{"compound": "Sr3FeIrO6", "space_group": "R-3c", "method": "CHGNet 0.3.0 (machine-learned potential)", "lowest optical-branch frequency at the BZ center (negative for an imaginary mode) [cm⁻¹]": 69.88}
{"compound": "Ti", "space_group": "No. 191", "system": "ε_biax = -1.6% in the (11-20) plane", "method": "PBE", "lowest optical-branch frequency at the BZ center (negative for an imaginary mode) [cm⁻¹]": 140.7}
{"compound": "RbK5I6", "space_group": "No. 12", "method": "PBE+D3(BJ)", "lowest optical-branch frequency at the BZ center (negative for an imaginary mode) [cm⁻¹]": 36.12}
{"compound": "hcp Mg", "space_group": "P63/mmc", "method": "rVV10", "lowest optical-branch frequency at the BZ center (negative for an imaginary mode) [cm⁻¹]": 125.7}
{"compound": "PdFe", "space_group": "P4/mmm", "system": "on the lattice of NiFe", "method": "CHGNet 0.3.0 (machine-learned potential)", "lowest optical-branch frequency at the BZ center (negative for an imaginary mode) [cm⁻¹]": 200.7}
{"compound": "ordered AlAs0.5Sb0.5", "space_group": "No. 160", "system": "(10-10) in-plane biaxial strain of +2.4%, no out-of-plane cell relaxation", "method": "SevenNet-0 (machine-learned potential)", "lowest optical-branch frequency at the BZ center (negative for an imaginary mode) [cm⁻¹]": 65.50}
{"compound": "HfNb2CN2", "space_group": "P3m1", "method": "SevenNet-0 (machine-learned potential)", "lowest optical-branch frequency at the BZ center (negative for an imaginary mode) [cm⁻¹]": 90.75}
{"compound": "Mo2C", "space_group": "No. 60", "system": "P = 7.5 GPa", "method": "LDA", "lowest optical-branch frequency at the BZ center (negative for an imaginary mode) [cm⁻¹]": 151.1}
{"compound": "ordered Sc0.5Al0.5N", "space_group": "No. 156", "system": "P = 4 GPa", "method": "PBE", "lowest optical-branch frequency at the BZ center (negative for an imaginary mode) [cm⁻¹]": 204.0, "⟨ε∞⟩": 5.862}
{"compound": "Ba2ZrSnO6", "space_group": "No. 123", "method": "MACE-MPA-0+D3(BJ) (machine-learned potential)", "lowest optical-branch frequency at the BZ center (negative for an imaginary mode) [cm⁻¹]": 75.36}
{"compound": "PbCdI4", "space_group": "No. 156", "system": "ε_biax = +2.4% in the (0001) plane", "method": "LDA", "lowest optical-branch frequency at the BZ center (negative for an imaginary mode) [cm⁻¹]": 16.95}
{"compound": "Nb3V2CN4", "space_group": "No. 38", "method": "PET-MAD-S 1.6 (machine-learned potential)", "lowest optical-branch frequency at the BZ center (negative for an imaginary mode) [cm⁻¹]": 107.9}